Calculated properties

With r2SCAN on HSE06 geometries, we obtain for a C_i-Al_Si pair in 4H-silicon carbide (space group P6_3mc) (4H polytype, charge 0, spin 1/2, on the quasi-cubic site of Si, about Cs symmetry, nucleus: C with 3 Si at 1.85 to 1.86 Å and 1 Al at 1.94 Å, 2.84 Å from the atom with the most spin, mean of 2 alike) (remark: in a test radical the isotropic part was over 25% off the all-electron value) a ¹³C isotropic hyperfine parameter a_iso of 13.1 MHz and an axial component b of the carbon-13 hyperfine tensor (A∥ = a + 2b) of 1.40 MHz.